Computed values

formula	space group	case	method	calculated smallest direct gap [eV]
trigonal GaBPSb	P3m1, #156	at a pressure of 1.5 GPa	WC	0.867